Calculated properties

Task: estimate the r2SCAN+rVV10 result for the reaction Ti-O + H2S → Ti-SH + H-O of one molecule with one Ti-O bond in TiO2 in non-crystalline form (at one 2.17 Å bond picked as typical, with the attacked Ti bonded to 6 O, and the leaving O to 3 Ti at angles of 102° and 112° to the bond, in the product) (remark: a learned potential made the glass; other bonds change too; the attacked bond doesn't fully break).
Answer: distance of the departing oxygen atom from the attacked titanium atom 2.21 Å, Ti–S distance (attacked atom to the molecule's S) 2.71 Å, distance between the S of the molecule and the transferred H 3.60 Å and distance between the leaving O and the transferred H 1.01 Å